Simulation summary

LDA gives the baddeleyite-type hafnium oxide (001) surface (7.9-Å-thick slab) (remark: doubtful: it includes the strain energy of another functional's geometry) a surface energy per unit area of 1.87 J m⁻².
PBEsol predicts that the Co₂Cu (10-10) surface [P-3m1] (6.4-Å-thick slab) has a net magnetization of 1.15 μB/atom.